First-principles data

1. hafnium silicate (I4_1/amd), (Vac_Hf + Si_Hf) complex, charge 0, spin 1, about C1 symmetry, nucleus: Si with 4 O at 1.60 to 1.70 Å, 4.42 Å from the atom with the most spin: HSE06 (remark: the isotropic part lacks core polarization) eigenvalue of A(²⁹Si) closest to zero 15.2 MHz, ²⁹Si principal hyperfine coupling constant (intermediate in magnitude) 16.6 MHz, largest-magnitude principal value of the ²⁹Si hyperfine tensor 17.0 MHz
2. Cd adatom on a free-standing 1T-HfSe2 monolayer containing a single top-layer Se vacancy: RPBE on r2SCAN+rVV10 geometries (remark: the same calculation in r2SCAN+rVV10 missed its lab check) adsorption energy at the most stable site, relative to the isolated atom (positive = bound) 0.46 eV, saddle-point energy for passing through, measured from the free-atom limit 2.42 eV, energy relative to an adatom on the pristine sheet at its deepest site -0.62 eV, energy relative to an adatom on the pristine sheet at the transition state for passing through 2.26 eV
3. amorphous HfO2 surface at a coverage of 6.7 F atoms per nm², N atom (bonded to H and 2 Si, and to Hf of the surface) of intact adsorbed SiMe3(NHSiMe3), coverage 0.84 × 10¹⁴ cm⁻²: r2SCAN ΔSCF on r2SCAN+rVV10 geometries (remark: not checked against measurements; one small patch, and a learned potential made the glass; the surface is metastable, as it has a lower form) ΔBE(N 1s) relative to N bonded to H and 2 Si in gas-phase SiMe3(NHSiMe3) 0.92 eV, initial-state part of the N 1s shift (relative to N bonded to H and 2 Si in gaseous SiMe3(NHSiMe3)) 2.14 eV, final-state (screening) part of the N 1s shift (relative to N bonded to H and 2 Si in gaseous SiMe3(NHSiMe3)) -1.22 eV
4. beta-Ga2O3 (C2/m), P on O's site, on the O site with 3 Ga neighbours at a mean 1.91 Å, net spin 1 μB at charge 0 and 0 μB at charge -1: HSE06 (remark: one charge is never the lowest (negative U); such energies were too low in their lab check) vertical emission energy for recombination of a conduction band electron with the defect in charge state 0 0.32 eV, vertical photoionisation energy for electron release from charge state -1 2.53 eV
5. Nb_2/β-Si3N4(10-10) with surface NH2 and NH densities of 4.5 and 4.5 nm⁻², respectively: r2SCAN+rVV10 (remark: this method missed its lab check; reactions weren't searched for, so a lower one may exist) ΔE (surface-bond-breaking vs lowest-energy intact configuration) -1.32 eV
6. protonolysis of SiI(CH3)2(N(CH3)2) by HI in the gas phase, yielding SiI2(CH3)(N(CH3)2) and CH4: ωB97X-D3(BJ) interatomic distance R(Si-I) of the newly created bond in the first product 2.42 Å, MBO of the newly formed Si–I bond in product 1 1.14, Hirshfeld atomic charge of silicon in product 1 0.32 e, r(H–C) for the bond formed in the second product 1.10 Å, Mayer bond index for the H-C bond formed in the second product 1.00
7. gaseous SiCl3, name: silicon trichloride: binary-encounter-Bethe (BEB) theory on G0W0 levels//ωB97X-D3(BJ) (remark: this method missed its lab check) maximum total electron-impact ionization cross section 13.0 Å²
8. layered hexagonal phase of ZnS with a cadmium cation fraction of 41.7%, constrained to stay flat, stress-free, Zn28Cd20S48 SQS supercell, one configuration: r2SCAN+rVV10 volume per cation site 42.54 Å3, ratio of lattice constants c/a 1.400
9. reaction Ir(C2H4)2(acac)* → Ir(CH3C(O)CC(CH3)O)(C2H4)2* + H* on Ir(211) precovered with 1.6 acac per nm², 1.82 nm² cell, acac: acetylacetonate: rev-vdW-DF2 (remark: the layer has a lower arrangement that the search missed; the layer rearranges into a higher form than its reference, and a lower one may exist; the search may have missed a lower arrangement of the layer) breaking C-H bond distance at the TS 1.53 Å, absolute value of the transition-state imaginary frequency, frozen slab 808 1/cm, q_Bader(ads) at the TS -0.12 e, zero-point energy correction to the forward activation energy -0.17 eV
10. WF6 on the bare TiC(100) surface, molecularly adsorbed at 0.82 per nm²: rev-vdW-DF2 (remark: at best metastable, as a reacted form is lower in r2SCAN+rVV10) closest bonding distance of adsorbate W to surface C 2.05 Å
11. amorphous phase of Nb2O5, reaction Nb-O + CH3OH → Nb-OCH3 + H-O of one molecule with one Nb-O bond, single typical site: bond length 1.83 Å, Nb under attack with 5 O neighbors, departing O with 2 Nb neighbors and a bond angle of 136°: r2SCAN+rVV10 (remark: a learned potential made the glass; other bonds change too; includes a lasting rearrangement of the glass) zero-point shift in the energy of the molecular precursor state at the bond (free gas and empty glass as reference) 0.11 eV
12. a shorted capacitor of polar (Pca21) Hf0.5Zr0.5O2 (001) between Si-ended CoSi2(001) electrodes, 8 cation planes thick, ordered alloy, fluorite-type CoSi2 strained to fit the film, abrupt single-domain model, polarization counted from cubic fluorite, with 1 O added for each outermost cation at its top interface, polarized toward the top interface: TASK on r2SCAN+rVV10 geometries (remark: the same calculation in HSE06 missed its lab check; the electrode is strained by up to 5.1%; an electrode reconstructed) electron barrier Φe at the interface with negative bound polarization charge 1.78 eV, electron injection barrier at the electrode to which the polarization points 1.47 eV, hole Schottky barrier height with polarization pointing away from the interface 3.54 eV, hole barrier height for polarization directed toward the interface 3.85 eV
13. InGaZnO4 (P2/m), N on O's site next to N on O's site, Ga and Zn ordered in rows, charge -1, spin 1/2, on the O site with 2 Ga and 2 Zn at a mean 2.03 Å and the O site with 2 Ga and 2 Zn at a mean 2.03 Å, about C1 symmetry, nucleus: N with 2 Ga at 1.91 to 1.94 Å and 1 Zn at 1.98 Å, part of the defect and with the most spin: PBEsol on HSE06 geometries a_iso(¹⁴N) 22.3 MHz, ¹⁴N anisotropic hyperfine constant b (A∥ = a + 2b) 32.1 MHz, ¹⁴N nuclear quadrupole coupling constant 3.37 MHz, spin density integrated over the atom's Voronoi cell 0.694 electrons
14. amorphous phase of In-Ga-Zn-O with 1:2:1 cation stoichiometry, O atom (neighbours Ga at 1.81 Å (which has 4 O), In at 2.07 Å (4 O), In at 2.42 Å (6 O); 2.03 Å from the defect) at an O vacancy (charge +2; the missing O was bonded to 1 In and 2 Ga; nearest metals Ga at 2.0 Å, In at 2.4 Å, Ga at 3.0 Å, Ga at 3.1 Å and Ga at 3.2 Å), broadened by 1 eV, energy scale aligned to the experimental peak of ZnO: LAK with a full core hole on r2SCAN geometries (remark: such values missed their lab check; a learned potential made the glass) O K-edge absorption threshold (taken at a cross-section of 0.25 Mb) 531.07 eV, centroid energy of the O K-edge absorption spectrum between 528 and 548 eV 538.11 eV, E_peak (O K-edge XAS, peak 1 of 4) 532.9 eV, absorption peak position E_peak at the O K edge (peak 2 of 4) 535.7 eV, energy of the 3rd of 4 peaks in the O K-edge XAS spectrum 538.6 eV, location of the 4th of 4 maxima in the O K-edge absorption cross-section 544.1 eV
15. [V(SO4)(H2O)5]⁺ in aqueous solution, octahedral, triplet, ligand bound by 1 sulfuryl O; ligand, in any protonation state: sulfate: B3LYP-D4/C-PCM with 12 explicit outer waters mean V–O(sulfuryl) bond length 1.965 Å, mean vanadium–oxygen distance for inner-sphere water ligands 2.035 Å, no. of H-bonds donated to outer H₂O 8, number of H-bonds accepted by the solute from the outer waters 5
16. an extra Nb atom in amorphous Ru37Ta37N26, relaxed from the largest voids, mean over sites: RPBE on r2SCAN geometries (remark: the same calculation in r2SCAN missed its lab check; a learned potential made the glass; single hops understate the barrier to diffusion) activation energy of the lowest-barrier elementary jump 1.65 eV, solution energy at the saddle point of the lowest-barrier hop, relative to bulk Nb 1.75 eV
17. quartz (silica) (P3_221), (Zr_Si + Al_Si) complex, charge 0, spin 1/2, about C1 symmetry, nucleus: O with 1 Si at 1.61 Å and 1 Al at 1.73 Å, 2.39 Å from the atom with the most spin: HSE06 (remark: HSE06, which gave the structure, may spread the hole too far) ¹⁷O principal hyperfine coupling constant (smallest in magnitude) 5.64 MHz, intermediate-magnitude principal value of the ¹⁷O hyperfine tensor 6.28 MHz, principal component of A(¹⁷O) with the largest absolute value -114 MHz, core-polarisation term of the isotropic ¹⁷O HFCC 33.3 MHz
18. the gas-phase ligand exchange Cu(dmap)2 + BCl3 → Cu(dmap)Cl + BCl2OCH(CH2N(CH3)2)(CH3), dmap: 1-dimethylamino-2-propoxide: ωB97X-D3(BJ) interatomic distance R(Cu-Cl) of the newly created bond in the first product 2.14 Å, MBO of the newly formed Cu–Cl bond in product 1 0.95, Hirshfeld atomic charge of copper in product 1 0.57 e, r(B–O) for the bond formed in the second product 1.41 Å, Mayer bond index for the B-O bond formed in the second product 1.96, net charge on B in the second product from Hirshfeld population analysis 0.13 e
19. 4H-silicon carbide, (H_i + Vac_Si) complex, Si(h) site, total magnetization 1 μ_B (q = 0) and 2 μ_B (q = -1): HISS (remark: may be a broken-symmetry spin state; the spin is unsure; such values missed their lab check) full width at half maximum of the emission band at 0 K for electron capture at charge 0 0.31 eV, 0 K emission peak width (FWHM) for capture of a VBM hole by the -1 charge state 0.42 eV
20. monoclinic zirconium dioxide (P2_1/c), Cl_O, 3-fold Zr-coordinated O site, mean distance 2.09 Å, total magnetic moment 0 μB for q = +1 and 1 μB for q = 0: HISS (remark: the host also self-traps holes; such values missed their lab check) vertical emission energy for radiative capture of a hole by the defect in charge state 0 4.61 eV
21. hexagonal gallium nitride, (Fe_Ga + Al_Ga) complex, total spin moment of 5 μB in the 0 charge state and 4 μB in the -1 charge state: DD-r2SCAN acceptor ionization energy (0/-1) 3.04 eV, (0/-1) level's depth below the conduction band minimum 0.65 eV
22. In-Zn-O in the amorphous phase (In:Zn at. ratio 1:2), O atom (bonded to 1 In and 3 Zn; 2.77 Å from the defect) at interstitial H (charge -1; as H on metal; nearest metals Zn at 1.7 Å, Zn at 1.7 Å, Zn at 2.6 Å, Zn at 2.7 Å and Zn at 2.9 Å): LAK on r2SCAN geometries (remark: such values missed their lab check; a learned potential made the glass; usually not the lowest form at this charge; includes a lasting rearrangement of the glass) NQCC C_Q for ¹⁷O 2.38 MHz
23. (2×2)-O/Ru(0001), 0.25 ML in hcp hollow sites, band of the antisymmetric Ru-O stretch of O bonded to three Ru and Si (one mode per cell) at the reacting site after the step SiMe3(NMe2) → SiMe3* + NMe2*, 1.0 nm² supercell: rev-vdW-DF2 (remark: not checked against measurements; the product may have lower forms) IR intensity per cell with the field normal to the surface 0.0 km/mol
24. the reaction H2* → 2 H* on Al-terminated Al3Ta(110) precovered with 15.8 Ta per nm², 1.4 nm² cell: RPBE//rev-vdW-DF2 reverse barrier height, Eb,rev, from products at infinite separation on the surface 1.93 eV, ETS relative to the gas-phase reactant -0.17 eV
25. aqueous reaction of HF2⁻ and NH4⁺ with Si(NH2)(OH)2-N(SiH3)2 (a model cluster for Si3N4) that breaks the Si–N bond, microsolvated by 3 additional H2O, c(preassociated etchant) = 1 mol/L, associative path: LC-ωPBE-D3(BJ)/SMD//B3LYP-D4 (remark: this method missed its lab check; probably overstates the barrier, as another protonated group would leave first; ωB97M-V's Si-N barriers are far below those from measured etch rates) largest free energy barrier at 25 °C measured from the reactants or any preceding minimum 39.4 kJ mol⁻¹, log10 of the pseudo-first-order Eyring rate constant per bond in s⁻¹ at 25 °C and 1 mol/L preassociated etchant 5.9
26. amorphous phase of In-Ga-Zn-O with 3:2:1 cation stoichiometry, Zn atom (bonded to 4 O at 1.97 to 2.01 Å), quenched, defect-free, sample ID 7: LAK on r2SCAN geometries (remark: such values missed their lab check; a learned potential made the glass; the sign means little, as η is near 1) ⁶⁷Zn quadrupolar coupling constant C_Q 16.6 MHz
27. zincblende cadmium telluride (F-43m), (Vac_Te + Vac_Te) complex, most stable geometry for each charge state: r2SCAN (remark: the pair may not be bound; not checked against measurements) relaxation volume ΔV_rel of the +4 charge state, Fermi energy at the valence band edge 85.3 Å3, trace of the relaxation volume tensor for q = +4, EF at the CBM 136.3 Å3, lower bound over defect orientations of the formation energy change per unit tensile biaxial strain in the (001) plane, charge +4, Fermi level at VBM -144 meV/%, (dE_f/dε_∥)_max over orientations, (001) biaxial strain, tension positive, q = +4, EF = E_VBM -133 meV/%, rate of change of the formation energy with uniaxial-stress tensile strain along [110], q = +4, Fermi energy at the valence band edge, lowest value over orientations -73 meV/%, maximum strain derivative of the defect formation energy over orientations, uniaxial tension along [110], charge state +4, Fermi level at the VBM -63 meV/%
28. ZnS (wurtzite), Mg content 4.17% of cation sites, stress-free, Zn46Mg2S48 SQS supercell, one configuration: r2SCAN+rVV10 mean Bader net atomic charge on zinc 0.97 e, mean Bader net atomic charge on magnesium 1.67 e, mean Bader net atomic charge on sulfur -1.00 e
29. gas-phase reaction Al(Me-amd)(CH3)2 → AlH(CH3)2 + CH3NC(CH3)NCH2, Me-amd: N,N'-dimethylacetamidinate: ωB97M-V (remark: this method missed its lab check on main-group barriers; the saddle lies below the separated products; a bond opens before this saddle, over an unknown barrier) single-step activation entropy at 298 K and 1 bar -14 J/(mol K)
30. ditantalum nitride (P-3m1), free-standing wire, 0.46 nm across and running along [0001],, 6 atoms/cell, cell formula Ta4N2, 300 K, I ∥ wire axis: RPBE on rescaled r2SCAN geometries (remark: not checked against measurements) ballistic conductance 1.59 G₀, specific ballistic conductance Gb/A 0.741 ×10¹⁵ S/m², ratio of ballistic conductance per cross-sectional area to that of the bulk 0.830, fraction of bulk conductivity at the same constant scattering time 0.533, ratio of majority-spin to total ballistic conductance 69 %
31. amorphous In-Ga oxide (In:Ga = 1:5), In atom (bonded to 6 O; 3.68 Å from the defect) at an O vacancy holding one H (charge +1; as H on metal; the missing O was bonded to 3 Ga; nearest metals Ga at 2.0 Å, Ga at 2.1 Å, Ga at 2.2 Å, In at 3.5 Å and In at 3.7 Å): r2SCAN (remark: such values missed their lab check, which had only other elements; a learned potential made the glass) C_Q (e²qQ/h) of ¹¹⁵In -219 MHz, ηQ 0.78
32. amorphous phase of In-Ga-Zn-O with 3:1:1 cation stoichiometry, O atom (bonded to 3 In and 1 Zn; 3.68 Å from the defect) at interstitial H (charge +1; as a hydroxyl; nearest metals Ga at 2.4 Å, In at 2.6 Å, Ga at 2.6 Å, In at 2.9 Å and In at 2.9 Å): r2SCAN (remark: such values missed their lab check; a learned potential made the glass) NQCC C_Q for ¹⁷O 3.81 MHz, ηQ 0.15